Q: What does PET-OMat-S (machine-learned potential) give for CuV2O6 (P-1) (-2.4% biaxial strain in the (001) plane)?
A: The mean atomic volume is 13.3 Å3/atom.

Task: estimate the MACE-MPA-0 (machine-learned potential) result for hafnium zirconium niobium oxide (HfZr$_2$NbO$_8$) (I4/mmm).
Answer: mean atomic volume 11.1 Å3/atom

Q: What does DFT (PBEsol) give for intermetallic NiAl$_4$ (I4/m) (biaxially strained by +2.4% in the (001) plane, cell otherwise fixed)?
A: The density of states N(E) averaged over approximately E$_F$ ± 0.2 eV is 0.434 states/eV per atom, the elastic strain energy is 12.17 meV atom⁻¹ and the ⟨σ$_∥$⟩ (tension positive) is 5.315 GPa.

Task: estimate the SevenNet-l3i5 (machine-learned potential) result for intermetallic Cr$_5$Mo$_4$Fe (P4/mmm).
Answer: Voigt–Reuss–Hill shear modulus 60.79 GPa, E$_{VRH}$ 166.7 GPa, elastic stiffness constant C$_{11}$ 282.4 GPa, elastic stiffness constant C$_{12}$ 180.7 GPa, elastic stiffness constant C$_{13}$ 180.4 GPa and elastic stiffness constant C$_{33}$ 297.0 GPa

Q: What does optB88-vdW give for ZrTaSn2S8 (P2/m) (+2.4% biaxial strain in the (100) plane, other dimensions held)?
A: The calculated electronic band gap is 0.00 eV.

Task: estimate the DFT (r2SCAN) result for C$_2$N$_4$O$_4$Te$_3$ (C2/c).
Answer: calculated electronic band gap 0.71 eV

Task: estimate the DFT (r2SCAN) result for B8 AlAs (+2% axial strain in the [0001] direction).
Answer: density of states N(E) averaged over approximately E$_F$ ± 0.2 eV 0.194 states/eV per atom, Fermi-surface average of v$_F$ 6.219 10⁵ m/s and axial stress under uniaxial loading (tensile positive) 2.221 GPa

Q: What does DFT (PBEsol) give for intermetallic Fe$_{14}$CoPt (I4/mmm)?
A: The density of states N(E) averaged over approximately E$_F$ ± 0.4 eV is 0.834 states/eV per atom, the spin polarization around the Fermi energy is 7.72 % and the largest on-site spin moment is 2.495 μ_B.

Q: What does HSE06+D3(BJ) give for C$_2$N$_4$O$_4$S$_3$ (C2/c) (at a pressure of 4.5 GPa)?
A: The calculated electronic band gap is 2.39 eV.

Task: estimate the PET-OMat-S (machine-learned potential) result for intermetallic RuZn$_7$ (Fm$\bar{3}$m).
Answer: Voigt–Reuss–Hill shear modulus 41.51 GPa, E$_{VRH}$ 109.4 GPa, elastic stiffness constant C$_{11}$ 131.5 GPa, elastic stiffness constant C$_{12}$ 84.87 GPa, elastic stiffness constant C$_{44}$ 61.08 GPa and ν$_H$ 0.318

Task: estimate the PET-OMAD-S (machine-learned potential) result for Ti2CoPd2Si4 (P-3m1) (+1.6% uniaxial strain along [11-20]).
Answer: elastic strain energy 1.504 meV atom⁻¹ and axial stress under uniaxial loading (tensile positive) 2.107 GPa

Task: estimate the DFT (LDA) result for strontium gold aluminum germanide (SrAuAl$_2$Ge) (I4mm) (at a pressure of 1 GPa).
Answer: calculated electronic band gap 0.00 eV